Simulation summary

## one extra Rh atom in 7% F fluorosilicate glass (SiOF), charge state +1, averaged over cells
r2SCAN meta-GGA results
remark: not checked against measurements; the glass is a bond-switching model
migration barrier over 10 Å from the lowest-energy site: 0.57 eV

## excess K atom in non-crystalline SrTiO3, charge state +1, averaged over cells
HSE06 on r²SCAN geometries results
remark: not checked against measurements; a learned potential made the glass; a lower path may be missing
migration barrier over 10 Å from the lowest-energy site: 2.12 eV

## an extra Cd atom in amorphous InGaZnO4, charge +2, mean over cells
DD-PBE0 on r²SCAN geometries results
remark: not checked against measurements; a learned potential made the glass; a lower path may be missing
migration barrier over 10 Å from the lowest-energy site: 2.93 eV

## excess Rh atom in non-crystalline HfO2, charge state 0, averaged over cells
PBEsol on r²SCAN geometries results
remark: not checked against measurements; a learned potential made the glass
migration barrier over 10 Å from the lowest-energy site: 2.20 eV

## excess Mo atom dissolved in P-doped SiO2 glass with P:Si of 1:8, charge state +1, averaged over cells
r2SCAN meta-GGA results
remark: not checked against measurements; the glass is a bond-switching model; an electronic state is unsure; a lower path may be missing
migration barrier over 10 Å from the lowest-energy site: 2.18 eV

## Pb interstitial in hydrogenated amorphous silicon carbonitride (a-SiCN:H, 39 at.% H), charge state 0, averaged over cells
DD-PBE0 on r²SCAN geometries results
remark: not checked against measurements; the glass is a bond-switching model; a lower path may be missing; charge or spin leaves the guest in some cells; an electronic state is unsure
migration barrier over 10 Å from the lowest-energy site: 3.11 eV

## excess Rh atom in non-crystalline HfSiO4, charge state 0, averaged over cells
r²SCAN+rVV10 on r²SCAN geometries results
remark: not checked against measurements; a learned potential made the glass; a lower path may be missing
migration barrier over 10 Å from the lowest-energy site: 1.39 eV

## an extra Ru atom in organosilicate glass (SiCOH) with one methyl group to each Si, charge 0, mean over cells
DD-PBE0 on r²SCAN geometries results
remark: not checked against measurements; the glass is a bond-switching model; an electronic state is unsure; a saddle is unconfirmed; a lower path may be missing
migration barrier over 10 Å from the lowest-energy site: 3.30 eV

## excess Al atom in non-crystalline MgAl2O4, charge state 0, averaged over cells
DD-PBE0 on r²SCAN geometries results
remark: not checked against measurements; a learned potential made the glass; charge or spin leaves the guest in some cells; an electronic state is unsure
migration barrier over 10 Å from the lowest-energy site: 2.54 eV

## one extra Ru atom in 7% F fluorosilicate glass (SiOF), charge state +1, averaged over cells
PBEsol on r²SCAN geometries results
remark: not checked against measurements; the glass is a bond-switching model
migration barrier over 10 Å from the lowest-energy site: 0.61 eV

## interstitial Cu in Si-rich a-SiN:H (13 at.% H), charge state +1, averaged over cells
DD-PBE0 on r²SCAN geometries results
remark: not checked against measurements; the glass is a bond-switching model
migration barrier over 10 Å from the lowest-energy site: 2.19 eV

## an extra Sn atom in hydrogenated amorphous silicon nitride (SiN:H) with 20% H, charge 0, mean over cells
r²SCAN+rVV10 on r²SCAN geometries results
remark: not checked against measurements; the glass is a bond-switching model; a lower path may be missing; the guest binds to a flaw of the glass in some cells
migration barrier over 10 Å from the lowest-energy site: 3.08 eV